First-principles data

Formula & Space group & System & Functional & Remark & Result \\
\hline
amorphous InGaZnO4 of low density (5.24 g/cm³) & - & O atom (neighbours Ga at 1.85 Å (which has 3 O), In at 2.05 Å (5 O), In at 2.15 Å (5 O); 2.79 Å from the defect) at an O vacancy (charge +1; the missing O was bonded to 1 Ga and 3 Zn; nearest metals Ga at 1.8 Å, Zn at 2.5 Å, Zn at 2.5 Å, Zn at 2.7 Å and Zn at 3.7 Å) & HSE06 on r²SCAN geometries & not checked against measurements; a learned potential made the glass; this form is never the stable one in HSE06 & isotropic ¹⁷O hyperfine coupling -67.7 MHz; principal ¹⁷O hyperfine value (smallest in size) -54.2 MHz; principal ¹⁷O hyperfine value (middle in size) -55.0 MHz; principal ¹⁷O hyperfine value (largest in size) -94.0 MHz \\
cubic Cu & Fm$\bar{3}$m & (111) CTB, 2% in-plane biaxial tension (strain) & LDA on r²SCAN geometries & not checked against measurements & fault energy 28.7 mJ/m² \\